The reaction Al-O-H* + ZrCl4 → Al-O-ZrCl3* + HCl (next cycle's ligand exchange; following O-H* + AlMe3 → O-AlMe2* + CH4 and then O-AlMe2* + H2O → O-AlMe(OH)* + CH4 and then O-AlMe(OH)* + H2O → O-Al(OH)2* + CH4; the grafted Al is bonded to one O and one OH of the surface) on α-cristobalite SiO2(101) with 4.9 single silanols per nm² (1.63 nm² cell) was studied in r2SCAN+rVV10 (remark: the starting surface has a lower form), where its E_HOMO (slab, vs. vacuum, before reaction) equals -7.56 eV, its position of the initial slab's lowest empty electronic state relative to E_vac equals -1.39 eV and its change in outward dipole moment per cell from the initial surface to the transition state equals -0.49 e Å.